Ga8As7N (F-43m), (111) slab, terminated by half a plane of Ga, with As3N beneath
functional: r2SCAN
workfunction: 5.7 eV

Sc6CP2Se3 (C2/m), (100) surface, ending in ScPSe over Sc
functional: r2SCAN
workfunction: 3.6 eV

YCu7O12 (Im-3), (100) surface, ending in YCu3O4 over 2 O
functional: r2SCAN
workfunction: 4.9 eV

MnMo5Ta6 (Immm), (101) slab, MoMn-terminated, with 2 Ta beneath
functional: r2SCAN
workfunction: 4.0 eV

Ni2YSi2 (I4/mmm), (001) slab, Si-terminated, with 2 Ni beneath
functional: r2SCAN
workfunction: 4.6 eV

La3NiIr2Zn3 (P-62m), (10-10) surface, ending in Zn over LaNiZn
functional: r2SCAN
workfunction: 3.5 eV

Co6ScGe4 (P-6m2), (10-10) slab, terminated by half a plane of Sc, with 2 Co beneath
functional: r2SCAN
workfunction: 3.9 eV

Ca2MnPt3 (R-3m), (10-11) surface, ending in half a plane of Pt over Ca
functional: r2SCAN
workfunction: 3.0 eV

Au7Rb3 (Cmmm), (001) slab, terminated by half a plane of Rb2Au, with 2 Au beneath
functional: r2SCAN
workfunction: 2.8 eV

Ga2ZrHf3 (Fmm2), (111) slab, Hf-terminated, with Ga and Zr beneath
functional: r2SCAN
workfunction: 3.7 eV

CaZn (Cmcm), (001) surface, ending in CaZn over CaZn
functional: r2SCAN
workfunction: 3.0 eV

Al7Cu2Ca3 (R-3m), (10-11) slab, Ca-terminated, with Al, Ca and Cu beneath
functional: r2SCAN
workfunction: 2.8 eV

Au3Sr2Si (Pmm2), (001) slab, Au-terminated, with Sr beneath
functional: r2SCAN
workfunction: 4.0 eV

Hf8C5N3 (R-3m), (0001) slab, terminated by half a plane of Hf, with CN3 beneath
functional: r2SCAN
workfunction: 4.0 eV

skutterudite NiSb3, (211) slab, Ni2Sb2-terminated, with 2 Sb beneath
functional: r2SCAN
workfunction: 4.6 eV

calcium iridate (CaIrO3) (Pnma), (100) slab, terminated by 2 O, with Ca beneath
functional: r2SCAN
workfunction: 5.0 eV

Zr4C2TeSe (P-6m2), (0001) surface, ending in half a plane of Te over Zr
functional: r2SCAN
workfunction: 4.8 eV

D022-TiGa3 (I4/mmm), (112) surface, ending in TiGa3 over TiGa3
functional: r2SCAN
workfunction: 4.1 eV

Zn7Nb6 (R-3m), (10-11) slab, Nb-terminated, with Zn beneath
functional: r2SCAN
workfunction: 4.0 eV

SrMgAu2Ga (I-4m2), (101) surface, ending in Mg over Au
functional: r2SCAN
workfunction: 3.5 eV

AgMg11Sr (C2/m), (010) slab, SrMgAg-terminated, with 2 Mg beneath
functional: r2SCAN
workfunction: 3.0 eV

Zr5Ge3 (P63/mcm), (10-11) surface, ending in half a plane of Zr over Ge
functional: r2SCAN
workfunction: 3.4 eV

Pt5Pd2Zr (I4/mmm), (114) slab, Pt5Pd2Zr-terminated, with Pt5Pd2Zr beneath
functional: r2SCAN
workfunction: 5.1 eV

IrMnLaSi2 (I-4m2), (103) slab, terminated by half a plane of Mn, with Ir beneath
functional: r2SCAN
workfunction: 3.5 eV